crystal, space group, system, method, remark, result
beta-Ga2O3, C2/m, "Ta on Ga's site, in its lowest form at each charge", r2SCAN meta-GGA, the supercell may bias an open shell's anisotropy; not checked against measurements, "∂E^f/∂ε_biax, (001) plane, tensile ε > 0, q = +1, E_F = VBM -132 meV/%; strain derivative of the defect formation energy under uniaxial tension along [100], charge state +1, Fermi level at the VBM -2 meV/%"
monoclinic HfO2, "P21/c, #14", "point defect Co_Hf, lowest-energy configuration for each charge state", HSE06 hybrid DFT, the supercell may bias an open shell's anisotropy; not checked against measurements, "∂E^f/∂ε_biax, (001) plane, tensile ε > 0, q = -1, E_F = VBM 59 meV/%; strain derivative of the defect formation energy under uniaxial tension along [100], charge state -1, Fermi level at the VBM -11 meV/%"
InGaZnO4, P2/m, "interstitial N, with its cations ordered, in its lowest form at each charge", r2SCAN meta-GGA, the supercell may bias an open shell's anisotropy; not checked against measurements, "∂E^f/∂ε_biax, (001) plane, tensile ε > 0, q = +2, E_F = VBM 31 meV/%; strain derivative of the defect formation energy under uniaxial tension along [100], charge state +2, Fermi level at the VBM -81 meV/%"
bixbyite In2O3, Ia-3, "N on O's site next to a vacancy of In, in its lowest form at each charge", r2SCAN meta-GGA, the supercell may bias an open shell's anisotropy; not checked against measurements, "lowest (most negative or least positive) strain derivative of the formation energy among defect orientations, (001) biaxial tension, q = 0 -69 meV/%; (dE_f/dε_∥)_max over orientations, (001) biaxial strain, tension positive, q = 0 23 meV/%; strain sensitivity of the defect formation energy under [110] uniaxial tensile stress, signed minimum over orientations (q = 0) -46 meV/%; highest slope of formation energy vs. tensile strain among defect orientations, uniaxial stress along [110], charge 0 61 meV/%"
baddeleyite (ZrO2), -, "point defect Co_Zr, lowest-energy configuration for each charge state", r2SCAN meta-GGA, the supercell may bias an open shell's anisotropy; a doubtful electronic state; not checked against measurements, "slope of the defect formation energy versus biaxial strain in the (001) plane (tensile positive) for charge state 0 107 meV/%; dE_f/dε (uniaxial stress ∥ [100], tensile ε > 0, q = 0) 25 meV/%"
α-quartz SiO2, -, "(O_i–O_i) defect complex, lowest-energy configuration for each charge state", DD-r2SCAN, the supercell may bias an open shell's anisotropy; not checked against measurements, "∂E^f/∂ε_biax, (001) plane, tensile ε > 0, q = -1, E_F = VBM -186 meV/%; minimum ∂E_form/∂ε over orientations, uniaxial tension along [100] with lateral relaxation, charge state -1, Fermi level at E_v -115 meV/%; strain coefficient of the formation energy (tension positive) for uniaxial loading along [100] with free lateral relaxation, most positive over orientations, charge -1, Fermi level at E_V -60 meV/%"
HfZrO4, Pc, "Al on Hf's site next to N on O's site, an ordered alloy, in its lowest form at each charge", r2SCAN meta-GGA, the supercell may bias an open shell's anisotropy; not checked against measurements, "∂E^f/∂ε_biax, (001) plane, tensile ε > 0, q = +1, E_F = VBM -19 meV/%; strain derivative of the defect formation energy under uniaxial tension along [100], charge state +1, Fermi level at the VBM 0 meV/%"
alpha-Al2O3, R-3c, "vacancy of Al, in its lowest form at each charge", DD-r2SCAN, the supercell may bias an open shell's anisotropy; not checked against measurements, "∂E^f/∂ε_biax, (001) plane, tensile ε > 0, q = -1, E_F = VBM -166 meV/%; minimum ∂E_form/∂ε over orientations, uniaxial tension along [100] with lateral relaxation, charge state -1, Fermi level at E_v -75 meV/%; strain coefficient of the formation energy (tension positive) for uniaxial loading along [100] with free lateral relaxation, most positive over orientations, charge -1, Fermi level at E_V -47 meV/%"